Simulation summary

When ordered MgSn0.25Ge0.25Si0.5O3 in P1 ((100) in-plane biaxial strain of +1%) is calculated with rigid-ion Morse (force field) (remark: doubtful: it relaxed to a cell whose proportions differ from the given one's by over 8%), the avg. in-plane stress (+ = tension) is 0.910 GPa.
We ran rigid-ion Morse (force field) on ordered Ge0.5Si0.5O2 in I-4 ((001) in-plane biaxial strain of -3%) and found that its avg. in-plane stress (+ = tension) is -1.853 GPa.
When spinel silicon nitride ((001) in-plane biaxial strain of +1%, no out-of-plane cell relaxation) is calculated with DFT (PBEsol), the avg. in-plane stress (+ = tension) is 6.940 GPa.
When the Au-Ag-Sn compound Au3Ag3Sn2 in Amm2 ((001) in-plane biaxial strain of -1.2%) is calculated with DFT-LDA, the avg. in-plane stress (+ = tension) is -1.160 GPa.
When the tantalum vanadium oxide Ta3VO10 in Pm ((001) in-plane biaxial strain of +2.4%) is calculated with DFT-LDA, the avg. in-plane stress (+ = tension) is 7.103 GPa.
When HfZrO4 in P21/m (+2% biaxial strain in the (001) plane, other dimensions held) is calculated with MACE-MPA-0 (machine-learned potential), the avg. in-plane stress (+ = tension) is 6.211 GPa.
We ran DFT (PBE) on pyrochlore Pb2Nb2O7 ((001) in-plane biaxial strain of -2.4%, no out-of-plane cell relaxation) and found that its avg. in-plane stress (+ = tension) is -8.978 GPa.
When the Ag-In-Cu-Sn compound AgInCuSn in Pm ((001) in-plane biaxial strain of -1.2%) is calculated with DFT (PBEsol) (remark: doubtful), the avg. in-plane stress (+ = tension) is -1.057 GPa.
We ran DFT-LDA on 24R-silicon carbide ((0001) in-plane biaxial strain of +2.4%) and found that its avg. in-plane stress (+ = tension) is 13.28 GPa.
We ran DFT-LDA on BaSrTi2O6 in Fm-3m (+3% biaxial strain in the (001) plane, other dimensions held) and found that its avg. in-plane stress (+ = tension) is 11.92 GPa.
When CsSnBrI2 perovskite in P4/mmm ((001) in-plane biaxial strain of +1.5%, no out-of-plane cell relaxation) is calculated with r2SCAN meta-GGA, the avg. in-plane stress (+ = tension) is 0.663 GPa.
We ran DFT (PBEsol) on MgGeO3 in R32 (+2.4% biaxial strain in the (0001) plane, other dimensions held) and found that its avg. in-plane stress (+ = tension) is 9.734 GPa.
When Ni2B (dinickel boride) in I4/mcm ((100) in-plane biaxial strain of +2%, no out-of-plane cell relaxation) is calculated with DFT (PBE) (remark: doubtful), the avg. in-plane stress (+ = tension) is 10.08 GPa.
When the scandium indium nitride Sc6InN7 in R-3m ((0001) in-plane biaxial strain of -3%) is calculated with DFT (PBEsol), the avg. in-plane stress (+ = tension) is -16.04 GPa.
We ran DFT (PBEsol) on kesterite CZTSe ((001) in-plane biaxial strain of -2.25%) (remark: doubtful) and found that its avg. in-plane stress (+ = tension) is -1.731 GPa.
When Mo4Te7S in Cm (+3% biaxial strain in the (001) plane, other dimensions held) is calculated with rev-vdW-DF2, the avg. in-plane stress (+ = tension) is 2.446 GPa.